CsKMg2SbAs (space group Imm2)
functional: r2SCAN
hole effective mass mh* harmonically averaged over directions: 0.592 m₀
VRH shear modulus G: 12.33 GPa
aggregate Young's modulus Y (VRH): 30.43 GPa
ΔE_mix vs. P4mm CsKMg₂Sb₂ and P4mm CsKMg₂As₂: 9.356 meV atom⁻¹
isotropic Poisson ratio (VRH): 0.234
isotropic aggregate VP: 3.163 km/s

wurtzite-stannite Cu₂HgGeS₄ (space group Pmn2₁), selenium-for-sulfur substitution (site 2 of 3), 1 out of 16
functional: HSE06
computed widest DOS gap near the Fermi level EF: 1.177 eV
computed ε(lowest unoccupied) − ε(highest occupied): 1.177 eV
experiment: undoped Cu2HgGeS4 (high-temperature orthorhombic, Pmn21): band gap = 1.6 eV